Computed values

DFT-PBEsol predicts that Al-site Ti (Ti_{Al}) in Al₃Ru₂ in I4/mmm (crystallographic Al site with multiplicity 4 and Wyckoff letter e) (remark: not checked against measurements) has an E_f − E_f,min for Ti sites, Ru-rich limit bounded by zero native defect formation energy of 0.19 eV, an E_f − E_f,min for Ti sites, Al-rich limit bounded by zero native defect formation energy of 0.19 eV and a ΔE_f relative to the most stable Ti site (midpoint chemical potentials) of 0.19 eV.